First-principles data

Task: estimate the r2SCAN result for an extra He atom in amorphous Ru50Ta50 (mean over cells) (remark: not checked against measurements; a site's energy may be too low, if the glass itself settled; a learned potential made the glass).
Answer: zero-point correction to the solution energy at the most stable site (from He gas) 0.09 eV and zero-point vibrational correction to E_a for diffusion -0.02 eV